Crystal & Symmetry & System & Method & Electronic density of states near the Fermi level (within about 0.2 eV) [states/eV per atom] \\
\hline
Pd2GeSi & Pmn21 & +2% biaxial strain in the (100) plane & DFT-LDA & 0.264 \\